Computed values

Ti$_{6}$SeS$_{5}$ in P-6m2 (biaxially strained by -0.75% in the (0001) plane) was studied in DFT-PBEsol, where its ε$_{zz}$ (z normal to the (0001) plane) equals 0.494 %.

Within PBE+D3(BJ), NbWS$_{2}$Se$_{2}$ in P-6m2 (biaxially strained by +2% in the (0001) plane) is found to have an ε$_{zz}$ (z normal to the (0001) plane) of -0.639 %.

α-MoB2 in P6/mmm (-3% biaxial strain in the (0001) plane) was studied in DFT-PBEsol, where its ε$_{zz}$ (z normal to the (0001) plane) equals 2.939 %.

Within DFT-r2SCAN, AuAg2PdIn in R3m (-2.4% biaxial strain in the (0001) plane) is found to have an ε$_{zz}$ (z normal to the (0001) plane) of 2.708 %.

IrAl in P3m1 (-1% biaxial strain in the (0001) plane) was studied in DFT-PBE, where its ε$_{zz}$ (z normal to the (0001) plane) equals 0.635 %.

ordered MoSe$_{0.5}$Te$_{1.5}$ in P3m1 (biaxially strained by +1.5% in the (0001) plane) was studied in rev-vdW-DF2, where its ε$_{zz}$ (z normal to the (0001) plane) equals -0.731 %.

Within DFT-PBEsol, ScInAlN$_{3}$ in P3m1 (biaxially strained by +1% in the (0001) plane) is found to have an ε$_{zz}$ (z normal to the (0001) plane) of -0.455 %.

Within DFT-PBEsol, Ti$_{4}$C$_{3}$N in R-3m (biaxially strained by +1.2% in the (0001) plane) is found to have an ε$_{zz}$ (z normal to the (0001) plane) of -0.605 %.

ordered Hf$_{0.25}$Zr$_{0.75}$Se$_{2}$ in P-3m1 (biaxially strained by +0.8% in the (0001) plane) was studied in PBE+D3(BJ), where its ε$_{zz}$ (z normal to the (0001) plane) equals -0.318 %.

Co2NiSi6 in P-3m1 (-1.5% biaxial strain in the (0001) plane) was studied in DFT-PBEsol, where its ε$_{zz}$ (z normal to the (0001) plane) equals 0.887 %.

BaMnO$_{3}$ (barium manganese trioxide) in P6$_{3}$mc (biaxially strained by +0.75% in the (0001) plane) was studied in DFT-PBEsol, where its ε$_{zz}$ (z normal to the (0001) plane) equals 0.009 %.

Nb$_{3}$Mo$_{3}$CoAg in R3 (biaxially strained by +1.5% in the (0001) plane) was studied in DFT-PBE, where its ε$_{zz}$ (z normal to the (0001) plane) equals -1.794 %.

Within DFT-PBEsol, LiAlPI in P6$_{3}$mc (biaxially strained by -1% in the (0001) plane) is found to have an ε$_{zz}$ (z normal to the (0001) plane) of 0.364 %.

Sn$_{3}$PtSe$_{8}$ in P-3m1 (biaxially strained by +2% in the (0001) plane) was studied in rev-vdW-DF2, where its ε$_{zz}$ (z normal to the (0001) plane) equals -2.968 %.

Within PBE+D3(BJ), Ga4TeSeS2 in P3m1 (+1.6% biaxial strain in the (0001) plane) is found to have an ε$_{zz}$ (z normal to the (0001) plane) of -0.980 %.

Within DFT-r2SCAN, CaCuP in P6$_{3}$/mmc (biaxially strained by -1.5% in the (0001) plane) is found to have an ε$_{zz}$ (z normal to the (0001) plane) of 1.102 %.